Calculated properties

Task: estimate the r²SCAN result for CaY2Pt3 [P4/mmm].
Answer: energy of formation -1.19 eV/atom

Q: What does r2SCAN+U+rVV10 give for Cl₆Cu₂K₂Mn [C2/m, No. 12]?
A: The energy of formation is -1.44 eV/atom.

Task: estimate the r2SCAN+rVV10 result for Ba₂CrTe₇Th [Pnma, No. 62].
Answer: energy of formation -1.30 eV/atom

Task: estimate the r²SCAN result for Sr2Pd4GaSb3 [P-4m2].
Answer: energy of formation -0.83 eV/atom

Task: estimate the r²SCAN result for Ni2Pd3Cu3 [Immm].
Answer: energy of formation -0.03 eV/atom

Q: What does r²SCAN give for Ba3LaBi2O9 [P-3m1]?
A: The energy of formation is -2.35 eV/atom.

Task: estimate the r²SCAN result for Al₂CoCuRh₂Ti₂ [P4̄m2, No. 115].
Answer: energy of formation -0.76 eV/atom

Task: estimate the r²SCAN result for ordered ZrAs₀.₇₅P₀.₂₅ [P3̄m1, No. 164].
Answer: energy of formation -1.42 eV/atom